Computed values

Sr6TiO8 (Fm-3m); r²SCAN; hole mass (harmonic mean over directions): 1.355 m_e
NbAl2KO6 (R3); r²SCAN (remark: doubtful); hole mass (harmonic mean over directions): 3.567 m_e